## Mn2Ga2Si [P-3m1]
r2SCAN+rVV10 results
N(E) within ~0.2 eV of EF: 0.455 states/eV per atom
electron spin polarization in an energy window around EF: -38.10 %
largest local magnetic moment (spin contribution): 2.543 Bohr magnetons

## AgZn4 [I4/mmm], (001) surface, 9.6 Å film
r²SCAN results
remark: doubtful
N(E) within ~0.2 eV of EF: 0.404 states/eV per atom

## PtPd5 [C2/m], (010) surface, 4.1 Å thick film
optB86b-vdW results
N(E) within ~0.2 eV of EF: 2.812 states/eV per atom

## FeRhPdZn [F-43m], (110) surface, 4.2 Å thick film
r2SCAN+rVV10 results
N(E) within ~0.2 eV of EF: 0.521 states/eV per atom
electron spin polarization in an energy window around EF: -42.54 %
largest local magnetic moment (spin contribution): 3.499 Bohr magnetons

## ScPd6Ga2 [C2/m], (010) surface, 6.7 Å thick film
r²SCAN results
N(E) within ~0.2 eV of EF: 0.404 states/eV per atom

## Ti3Ta2Ru4Co [P4mm], (110) surface, 4.3 Å thick film
LDA results
N(E) within ~0.2 eV of EF: 0.834 states/eV per atom

## Hf2TaSi2 [P4/mbm], (100) surface, 10.2 Å thick film
HSE results
N(E) within ~0.2 eV of EF: 0.500 states/eV per atom

## Sc2Ru3In [Cmmm]
MS-B86bl results
N(E) within ~0.2 eV of EF: 0.931 states/eV per atom